Calculated properties

Pd7 Sc1 Si2(118) surface (space group I4/mmm) by r²SCAN => work function 4.69 eV
Bi1 La2 Te1(001) surface (space group I4₁/amd) by r2SCAN+rVV10 => work function 3.06 eV
Hf2TiN2 (space group Immm), (130) surface by r²SCAN => work function 2.97 eV
Co1 Cu1 Zr4(211) surface (space group P4/mcc) by r²SCAN => work function 3.89 eV
YCu6In6 (space group Immm), (011) surface by r²SCAN => work function 4.27 eV
B1 C1 Co1 Th1(001) surface (space group P4/nmm), spin polarization neglected by r²SCAN => work function 3.14 eV
Pt2Mo-type VNi2 (space group Immm), (015) surface, no spin by r2SCAN+rVV10 => work function 4.82 eV
Cu2 Hg1 Sn1 Te4(102) surface (space group I4̄2m) by r²SCAN => work function 5.10 eV